free-standing (011) slab of polar orthorhombic (Pca21) Hf$_{0.5}$Zr$_{0.5}$O$_{2}$ with 8 cation layers, polar axis: c, ordering: alternate Hf/Zr planes, surface substitution: O → NH, count on each face: 3 per 37 Å² cell; r2SCAN+rVV10 (remark: not checked against measurements; it may have no barrier to the lower form; only metastable); change from the bulk in the spacing between cation layers 7 and 8 (counted from the polarization's positive face) -12.5 %